When the reaction O-H* + TaCl5 → O-TaCl4* + HCl (first ligand exchange) on hydroxylated hexagonal La2O3(0001), with 10.0 OH per nm² (1.20 nm² cell) is calculated with r2SCAN+rVV10, the ΔE_ZPE of the overall reaction, from separated reactants to separated products is -0.12 eV.
We ran r2SCAN+rVV10 on the etch step F2(g) → 2 F (each on 2 Zn) (F2 breaking its F-F bond) on bare wurtzite ZnO(10-10) (1.34 nm² cell) and found that its ZPE correction to the reaction energy (separated reactants → product) is 0.01 eV.
We ran r2SCAN+rVV10 on the etch step *RhF3 + *F → RhF4(g) (the Rh is an adatom, and takes F from the terrace) on (111) surface of rhodium carrying 1.0 F per nm² on the terrace (surface area of 0.99 nm² per cell) (remark: r2SCAN+rVV10's magnetism here may be an artefact; the initial surface has a lower form; the open-shell product is less sure) and found that its ΔE_ZPE for the reaction to the separated products is 0.00 eV.
We ran r2SCAN+rVV10 on the reaction SnCl2(g) → SnCl2* (addition to dangling bonds; the Sn atom bridges the two sites) at the two atoms of one dimer (bare Ge and bare Ge) on chlorine-passivated (2×1) reconstruction of the germanium (001) surface, outside the reaction site (A = 2.56 nm² per surface cell) and found that its zero-point energy correction to the reaction energy from the separated reactants to the product is 0.04 eV.